First-principles data

1. OSG (SiCOH) with two methyl groups per three Si atoms (modeled as Si27C18O45H54), reaction Si-O + H2S → Si-SH + H-O of one molecule with one Si-O bond, at a typical Si–O–Si linkage of 148°, breaking bond 1.63 Å, target Si bonded to 3 O and 1 C, leaving O to 2 Si: r2SCAN+rVV10 (remark: not checked against measurements; the glass is a bond-switching model) E(pre-reaction complex) − E(empty glass) − E(free molecule) -0.03 eV
2. amorphous SiCN:H dielectric whose H atomic fraction is 39% (represented by Si36N22C28H54), reaction Si-H + H2 → Si-H + H2 of one molecule with one Si-H bond, scissile bond 1.46 Å, one site picked for low product energy, Si reaction center bound to 1 H and 3 N, departing H bound to 1 Si: rev-vdW-DF2 on r2SCAN+rVV10 geometries (remark: not checked against measurements; the glass is a bond-switching model) E(pre-reaction complex) − E(empty glass) − E(free molecule) -0.01 eV